r2SCAN+rVV10 predicts that the reaction O-H* + RuCp2 → O-Ru(C5H5)* + CpH (RuCp2 = bis(cyclopentadienyl)ruthenium) at a full inhibitor layer of butylphosphonic acid (bound by BuPO3H2 + OH* → PC4H10O3* + H2O; 0.7 per nm²) on SiOCH model surface of methylated a-SiO2 (2.8 Si-CH3/nm², 1.4 OH/nm²) (slab cell with a surface area of 1.45 nm²) (remark: one patch of a glass that a learned potential made; the slab may have a lower form) has a partial charge of the reacting O atom at the transition state from Bader analysis of -1.43 e, a partial charge of the reacting H atom at the transition state from Bader analysis of 0.42 e, a partial charge of the reacting Ru atom at the transition state from Bader analysis of 0.82 e and a partial charge of the reacting C atom at the transition state from Bader analysis of -0.17 e. r2SCAN+rVV10 gives the etch step *Hf + *OH + HF(g) → *Hf-F + H2O(g) (HF turning OH into H2O; once the site has reacted with 1 HF) on bare amorphous HfO2 (1.19 nm² cell) (remark: one patch of a glass that a learned potential made) a TS Bader partial charge on the reacting O atom of -1.34 e, a TS Bader partial charge on the reacting F atom of -0.75 e and a TS Bader partial charge on the reacting H atom of 0.69 e. r2SCAN+rVV10 predicts that the reaction C4H7O2* + H* → C3H8 + CO2* at a full inhibitor layer of butanoic acid (bound by nPrCOOH + OH* → C4H7O2* + H2O; 4.5 per nm²) on amorphous Al2O3 with 7.2 OH per nm² (1.11 nm² cell) (remark: one patch of a glass that a learned potential made; the slab has a lower form) has a partial charge of the reacting O atom at the transition state from Bader analysis of -1.58 e and a partial charge of the reacting H atom at the transition state from Bader analysis of 0.41 e.